Computed values

With r2SCANh, we obtain for BiGa7Nb8O32 [Cm] a volume of 12.8 Å3/atom.